Zr3Te in I-4 by HSE06 => computed band-gap energy 0.00 eV
Rh3Cd2Sn in Cmmm by r2SCAN => magnetic moment per atom 0.00 Bohr magnetons per atom
MgMn2Mo3O12 in P2/c by r²SCAN+U => density 5.03 g/cm^3, formation energy ΔEcp relative to the most competing phases 2 meV atom⁻¹
NaSmO2 in #141 by r2SCAN => lowest energy change on exchanging the positions of two dissimilar atoms 1.54 eV